r2SCAN meta-GGA predicts that Ni migration by the interstitial mechanism in Si2N2O (Cmc21) (path: the lowest for long-range travel along one line, charge 0) (remark: a rival form or path lies close; it may have changed its form; not checked against measurements) has a migration barrier Em (ε_biaxial = -2%, (001) plane) of 0.808 eV.